Simulation summary

At the PBEsol+DMFT level, the (100) surface of FeCoSn4 in I422 (9.5 Å film) shows a calculated band gap of 0.00 eV.